First-principles data

With r2SCAN, we obtain for Sc2Ni3IrSi4 (P4mm) a shear modulus of 55 GPa and a Young's modulus of 149 GPa.
Calculations on LiIrGa2 (Fm-3m) with r2SCAN yield a shear modulus of 44 GPa and a Young's modulus of 118 GPa.
With r2SCAN, we obtain for ThAu2Al2 (P4/nmm) a shear modulus of 55 GPa and a Young's modulus of 144 GPa.
Calculations on Cu7Ge (P21/m) with r2SCAN yield a shear modulus of 49 GPa and a Young's modulus of 134 GPa.
Calculations on copper germanate (P-1) with r2SCAN+U+rVV10 yield a shear modulus of 84 GPa and a Young's modulus of 219 GPa.
With r2SCAN, we obtain for lithium hafnate (C2/c) a shear modulus of 69 GPa and a Young's modulus of 173 GPa.
With r2SCAN, we obtain for MgZnO2 (Pmc21) a shear modulus of 46 GPa and a Young's modulus of 124 GPa.
Measurements on CuZn (Pm-3m) find a shear modulus of 36.9 GPa (298 K, Hill average of single-crystal elastic constants, ultrasonic). Measurements on CuZn (bcc) find a Young's modulus of 98.067 GPa (polycrystal). With r2SCAN+rVV10, we obtain for beta-brass (CuZn) (Pm-3m) a shear modulus of 43 GPa and a Young's modulus of 117 GPa.